With r²SCAN+rVV10, we obtain for the reaction Hf(OtBu)4 → C16H35HfO4* + H* (by C-H scission; Hf(OtBu)4 = tetrakis(tert-butoxo)hafnium) at a full inhibitor layer of bis(dimethylamino)dimethylsilane (bound by SiMe2(NMe2)2 → SiC6H17N2* + ½ H2; 1.9 per nm²) on bare Ru(0001) (1.57 nm² cell) (remark: the inhibitors move aside, over an unknown barrier) a TS bond length of the reacting C–H pair of 1.60 angstrom, a TS bond length of the reacting H–Ru pair of 1.71 angstrom and a TS bond length of the reacting C–Ru pair of 2.34 angstrom.